Calculated properties

compound  symmetry  method  elastic constant C13 [GPa]  elastic constant C33 [GPa]  elastic constant C44 [GPa]  largest spin moment on one atom [μB]  Poisson's ratio (Hill average)  longitudinal speed of sound in a polycrystal [km/s]
Ru-Co-Ni compound Ru<sub>2</sub>CoNi<sub>3</sub>  P3m1  PBEsol  155.3  427.0  89.02  1.500  0.313  6.173